{"formula": "Be2GeS4", "sg": "I-4", "xc": "r2SCAN+rVV10", "calculated density [g cm⁻³]": 3.01, "decomposition energy (negative if stable) [meV/atom]": 35, "energy of cohesion [eV per atom]": 4.29}
{"formula": "Cr2U2C3", "sg": "#12", "xc": "r2SCAN", "calculated density [g cm⁻³]": 12.10, "decomposition energy (negative if stable) [meV/atom]": -57, "energy of cohesion [eV per atom]": 6.07, "DOS(E_F) [per eV per atom]": 0.70}
{"formula": "PbPdTi", "sg": "#81", "xc": "r2SCAN", "calculated density [g cm⁻³]": 9.76, "decomposition energy (negative if stable) [meV/atom]": 29, "energy of cohesion [eV per atom]": 4.22}
{"formula": "FeLaC2", "sg": "#38", "xc": "r2SCAN", "calculated density [g cm⁻³]": 6.37, "decomposition energy (negative if stable) [meV/atom]": 29, "energy of cohesion [eV per atom]": 6.17, "DOS(E_F) [per eV per atom]": 0.02}